Crystal & Space group & System & Theory & Remark & Result \\
\hline
Se1 Te1 Zr1 & P-6m2 & Sb_Se, on 1 of 8 sublattice sites & LDA & - & density of states within about 0.4 eV of the Fermi level 0.515 states/eV per atom \\
C1 Ge4 Si5 & R3m & Bi_Si (site 2 of 5), on 1 of 15 sublattice sites & r²SCAN & - & density of states within about 0.4 eV of the Fermi level 0.115 states/eV per atom \\
Co1 Fe3 Ni4 Pd4 & Pmm2 & Mn_Fe (next to 4 Co, 4 Ni and 4 Pd), 8.33% Mn-doped & PBEsol & - & density of states within about 0.4 eV of the Fermi level 0.844 states/eV per atom; spin polarisation near the Fermi level -54.96 %; net spin moment of the cell 58.84 μB; largest spin moment on one atom 3.262 μB \\
C1 N1 Nb1 Ta1 & R3m & Zr_Nb, on 1 of 7 sublattice sites & PBEsol & - & density of states within about 0.4 eV of the Fermi level 0.313 states/eV per atom \\
NaCl-type HfC & - & Ti_Hf, on 1 of 16 sublattice sites & PBE & - & density of states within about 0.4 eV of the Fermi level 0.143 states/eV per atom \\
HgIn2 & I4/mmm & Cd substituting for In, 10% Cd & PBE+D3(BJ) & - & density of states within about 0.4 eV of the Fermi level 0.406 states/eV per atom \\
Ag1 Al1 Li5 Sn1 & R3m & - & PBE+D3(BJ) & - & density of states within about 0.4 eV of the Fermi level 0.317 states/eV per atom \\
Ni1 Pt1 Si2 & Pmn21 & - & PBEsol & - & density of states within about 0.4 eV of the Fermi level 0.272 states/eV per atom \\
O4 Ti1 V1 & - & nanosheet & RPBE & doubtful & density of states within about 0.4 eV of the Fermi level 0.481 states/eV per atom; spin polarisation near the Fermi level 99.16 % \\
LaIrSi3 & I4mm & neutral O interstitial, 25-atom cell & r²SCAN & - & density of states within about 0.4 eV of the Fermi level 0.278 states/eV per atom \\
Co & Fm-3m & neutral Co vacancy, 27-atom cell & r²SCAN & - & density of states within about 0.4 eV of the Fermi level 0.718 states/eV per atom; spin polarisation near the Fermi level -65.54 %; net spin moment of the cell 47.72 μB; largest spin moment on one atom 1.978 μB \\
Ge1 Mn2 Ru1 & F-43m & - & PBEsol & doubtful & density of states within about 0.4 eV of the Fermi level 0.503 states/eV per atom; largest spin moment on one atom 2.647 μB \\
Mo1 Nb1 S4 & Cm & - & r2SCAN+D3(BJ) & doubtful & density of states within about 0.4 eV of the Fermi level 0.408 states/eV per atom \\
ZrRuP & P31m & neutral Ru-on-P antisite (next to 6 Ru and 3 Zr), 27-atom cell & r²SCAN & - & density of states within about 0.4 eV of the Fermi level 0.459 states/eV per atom \\
TaSnS4 & - & sheet & PBEsol & - & density of states within about 0.4 eV of the Fermi level 0.342 states/eV per atom \\
Ag1 Li2 Sn1 & Fm-3m & neutral V_Ag, 32-atom host supercell & PBEsol+D3(BJ) & - & density of states within about 0.4 eV of the Fermi level 0.318 states/eV per atom \\